| crystal | case | method | remark | s-orbital spin population in the atom's PAW sphere [electrons] |
|---|---|---|---|---|
| InGaZnO4 with an amorphous structure | H atom (neighbours Zn at 1.66 Å (which has 4 O); nearest O at 1.96 and 2.36 Å) with the most spin in its sphere at interstitial H (charge 0; as H on metal; nearest metals Zn at 1.7 Å, Ga at 2.4 Å, In at 2.7 Å, Zn at 2.8 Å and Ga at 2.9 Å) | r2SCAN | a learned potential made the glass; the structure isn't a minimum in HSE06; this form is never the stable one in HSE06 | 0.206 |